Computed values

one-shot HSE06 on r2SCAN+rVV10 orbitals and geometries run on freestanding Hf0.5Zr0.5O2 membrane with (001) faces and 6 cation layers, derived from the monoclinic P21/c polymorph, alternating Hf and Zr planes, 1 O adsorbed as peroxide on each surface per 27 Å² cell (remark: not checked against measurements; the k-mesh can miss a band edge) finished: ionization potential (IP) at the face with the higher vacuum level = 8.01 eV, E_vac − E_VBM at the surface with the lower E_vac = 7.67 eV, electron affinity Eea of the termination with the higher vacuum energy = 2.94 eV, electron affinity of the surface with the lower vacuum level = 2.60 eV, calculated energy band gap (counting any surface states) = 5.1 eV
one-shot HSE06 on r2SCAN+rVV10 orbitals and geometries run on polar o-HfO2 (110) (bulk Pmn2_1, free-standing slab, 2 cation layers), Miller indices referred to a 3.4 × 5.1 × 3.8 Å cell, clean surface (remark: not checked against measurements; the k-mesh can miss a band edge) finished: mean ionization potential (IP) of the top and bottom surfaces = 7.51 eV, χ (mean of both faces) = 1.96 eV, calculated energy band gap (counting any surface states) = 5.5 eV